Simulation summary

monoclinic Ag2 Ga3 Y2 [C2/m]; SG4; heat of formation: -0.50 eV atom⁻¹
Co1 Pt1, film with its surfaces parallel to the (001) planes, thickness of about 7 Å, with substitution of the outermost Pt by Ni; PBEsol; total magnetic moment per atom: 1.22 μB per atom
rhombohedral Hf2 N4 Nb1 Zr1 [R$\bar{3}$m]; PBEsol+DMFT; calculated bandgap energy: 0.00 eV
tetragonal Ag1 Ba1 Bi1 [P4/nmm], (100) facet, thickness t = 7.5 Å; LDA (remark: doubtful: it includes the strain energy of another functional's geometry); specific surface energy: 0.73 J m-2